| Compound | Symmetry | Method | Remark | E$_{f}$ [eV per atom] |
|---|---|---|---|---|
| TiPtS$_{3}$Te | P3m1 | r²SCAN+rVV10 | - | -0.87 |
| Co$_{2}$NiSi$_{3}$ | C2/m | DFT-LDA | doubtful: it includes the strain energy of another functional's geometry | -0.41 |